First-principles data

We ran DFT (r2SCAN) on Sr2TeO5 (Cmcm) and found that its mean Bader charge (Sr) is 1.63 e, its mean Bader charge (Te) is 3.38 e and its mean Bader charge (O) is -1.33 e.
When Mg5Ag3 (I4/mcm) is calculated with DFT (r2SCAN), the mean Bader charge (Mg) is 1.46 e and the mean Bader charge (Ag) is -2.43 e.
When triclinic C13H17N3O4 (P-1, #2) is calculated with r2SCAN+rVV10, the mean Bader charge (C) is 0.32 e, the mean Bader charge (H) is 0.08 e, the mean Bader charge (O) is -0.85 e and the mean Bader charge (N) is -0.71 e.
When VMo3Rh6 (P21/m) is calculated with DFT (r2SCAN), the mean Bader charge (V) is 1.07 e, the mean Bader charge (Mo) is 0.77 e and the mean Bader charge (Rh) is -0.56 e.
When tetragonal Ta4WIr5 (P4/mmm, #123) is calculated with DFT (r2SCAN), the mean Bader charge (Ta) is 1.27 e, the mean Bader charge (W) is 0.96 e and the mean Bader charge (Ir) is -1.21 e.
We ran r2SCAN+rVV10 on orthorhombic Tl2AgNbSe4 (Fddd, #70) and found that its mean Bader charge (Tl) is 0.60 e, its mean Bader charge (Ag) is 0.23 e, its mean Bader charge (Nb) is 1.63 e and its mean Bader charge (Se) is -0.77 e.
We ran DFT (r2SCAN) on orthorhombic KY(SeO3)2 (Pnma, #62) and found that its mean Bader charge (K) is 0.88 e, its mean Bader charge (Y) is 2.33 e, its mean Bader charge (Se) is 2.07 e and its mean Bader charge (O) is -1.22 e.
When tetragonal FeIr3Al2 (P4/mmm, #123) is calculated with DFT (r2SCAN), the mean Bader charge (Fe) is 0.85 e, the mean Bader charge (Ir) is -1.80 e and the mean Bader charge (Al) is 2.28 e.
We ran DFT (r2SCAN) on trigonal CaYIO6 (P-31c, #163) and found that its mean Bader charge (Ca) is 1.68 e, its mean Bader charge (Y) is 2.28 e, its mean Bader charge (I) is 3.66 e and its mean Bader charge (O) is -1.27 e.
When tetragonal Cs2YbMgAs2 (P-4m2, #115) is calculated with r2SCAN+rVV10, the mean Bader charge (Cs) is 0.66 e, the mean Bader charge (Yb) is 1.32 e, the mean Bader charge (Mg) is 1.52 e and the mean Bader charge (As) is -2.08 e.
When Y2RhIr4B4 (Fmmm) is calculated with DFT (r2SCAN), the mean Bader charge (Y) is 1.81 e, the mean Bader charge (Rh) is -0.62 e, the mean Bader charge (Ir) is -0.76 e and the mean Bader charge (B) is 0.01 e.
We ran DFT (r2SCAN) on CaFe2O4-type magnesium aluminium oxide and found that its mean Bader charge (Mg) is 1.77 e, its mean Bader charge (Al) is 2.58 e and its mean Bader charge (O) is -1.73 e.
We ran r2SCAN+U on monoclinic SrLa3Cr4O12 (Cm, #8) and found that its mean Bader charge (Sr) is 1.61 e, its mean Bader charge (La) is 2.15 e, its mean Bader charge (Cr) is 1.92 e and its mean Bader charge (O) is -1.31 e.
When triclinic Ca4Mn3SbO12 (P-1, #2) is calculated with r2SCAN+U, the mean Bader charge (Ca) is 1.60 e, the mean Bader charge (Mn) is 1.96 e, the mean Bader charge (Sb) is 3.07 e and the mean Bader charge (O) is -1.28 e.
When orthorhombic RuCuZnAl (Pmmm, #47) is calculated with DFT (r2SCAN), the mean Bader charge (Ru) is -1.60 e, the mean Bader charge (Cu) is -0.46 e, the mean Bader charge (Zn) is 0.22 e and the mean Bader charge (Al) is 1.84 e.
When monoclinic Nb2VTe4 (C2/m, #12) is calculated with DFT (r2SCAN), the mean Bader charge (Nb) is 1.07 e, the mean Bader charge (V) is 1.09 e and the mean Bader charge (Te) is -0.81 e.
When tetragonal Nb4MoRu (P4/mmm, #123) is calculated with DFT (r2SCAN), the mean Bader charge (Nb) is 0.46 e, the mean Bader charge (Mo) is -0.59 e and the mean Bader charge (Ru) is -1.24 e.
We ran r2SCAN+U+rVV10 on FeRe2O8 (C2/m) and found that its mean Bader charge (Fe) is 1.65 e, its mean Bader charge (Re) is 2.96 e and its mean Bader charge (O) is -0.95 e.
When tetragonal Cu3Au4Al (I4/mmm, #139) is calculated with DFT (r2SCAN), the mean Bader charge (Cu) is 0.35 e, the mean Bader charge (Au) is -0.75 e and the mean Bader charge (Al) is 1.98 e.
We ran r2SCAN+rVV10 on monoclinic Sr2SnSe2S2 (P21/m, #11) and found that its mean Bader charge (Sr) is 1.56 e, its mean Bader charge (Sn) is 1.38 e, its mean Bader charge (Se) is -1.06 e and its mean Bader charge (S) is -1.19 e.
We ran r2SCAN+U on CuMn2O5 (C2/c) and found that its mean Bader charge (Cu) is 1.27 e, its mean Bader charge (Mn) is 2.02 e and its mean Bader charge (O) is -1.06 e.
We ran r2SCAN+U on orthorhombic CsNpF4 (Pnma, #62) and found that its mean Bader charge (Cs) is 0.91 e, its mean Bader charge (Np) is 2.37 e and its mean Bader charge (F) is -0.82 e.
We ran DFT (r2SCAN) on tetragonal Zr5Ru4Pt (P4/mmm, #123) and found that its mean Bader charge (Zr) is 1.58 e, its mean Bader charge (Ru) is -1.55 e and its mean Bader charge (Pt) is -1.68 e.
When cubic YbAc2Mg (Fm-3m, #225) is calculated with DFT (r2SCAN), the mean Bader charge (Yb) is -0.22 e, the mean Bader charge (Ac) is 0.39 e and the mean Bader charge (Mg) is -0.56 e.
When rhombohedral RaPb2(CO3)2F2 (R-3m, #166) is calculated with r2SCAN+rVV10, the mean Bader charge (Ra) is 1.77 e, the mean Bader charge (Pb) is 1.48 e, the mean Bader charge (C) is 2.34 e, the mean Bader charge (O) is -1.30 e and the mean Bader charge (F) is -0.80 e.
We ran DFT (r2SCAN) on orthorhombic LaYPdAg (Amm2, #38) and found that its mean Bader charge (La) is 1.35 e, its mean Bader charge (Y) is 1.61 e, its mean Bader charge (Pd) is -1.61 e and its mean Bader charge (Ag) is -1.35 e.
When tetragonal MgPdPt2B (P4/mmm, #123) is calculated with DFT (r2SCAN), the mean Bader charge (Mg) is 1.65 e, the mean Bader charge (Pd) is -0.36 e, the mean Bader charge (Pt) is -0.77 e and the mean Bader charge (B) is 0.24 e.
We ran r2SCAN+rVV10 on triclinic LiSiTe2 (P-1, #2) and found that its mean Bader charge (Li) is 0.90 e, its mean Bader charge (Si) is 0.69 e and its mean Bader charge (Te) is -0.79 e.
When CoNi2 (C2/m) is calculated with DFT (r2SCAN), the mean Bader charge (Co) is 0.13 e and the mean Bader charge (Ni) is -0.07 e.
When monoclinic KPb2IO6 (P21/c, #14) is calculated with DFT (r2SCAN), the mean Bader charge (K) is 0.86 e, the mean Bader charge (Pb) is 1.42 e, the mean Bader charge (I) is 3.59 e and the mean Bader charge (O) is -1.21 e.
We ran r2SCAN+rVV10 on tetragonal Sr2CaInN (P4/mmm, #123) and found that its mean Bader charge (Sr) is 1.31 e, its mean Bader charge (Ca) is 1.34 e, its mean Bader charge (In) is -1.92 e and its mean Bader charge (N) is -2.03 e.
We ran r2SCAN+rVV10 on triclinic C8H14N4O6P2 (P-1, #2) and found that its mean Bader charge (C) is -0.01 e, its mean Bader charge (H) is 0.33 e, its mean Bader charge (P) is 3.65 e, its mean Bader charge (O) is -1.51 e and its mean Bader charge (N) is -0.69 e.